Calculated properties

r2SCAN+U run on Cu2Mn3Cr(PO4)6 (space group P1) finished: heat of formation = -2.12 eV/atom
r2SCAN meta-GGA run on LiAmSe2 (space group R-3m) finished: heat of formation = -1.68 eV/atom